DFT results

DFT (PBEsol) predicts that cubic VSrO3 (No. 221) has an energy width W of the d bands nearest the Fermi level of 2.54 eV, a dominant hopping parameter t for the frontier d bands of 0.266 eV, a spread of the on-site energies of the frontier d orbitals of 0.00 eV, a cRPA Hubbard U for the frontier d bands of 3.3 eV, a Hund's exchange JH of the frontier d bands from constrained RPA of 0.41 eV and a U/W (cRPA, frontier d bands) of 1.29.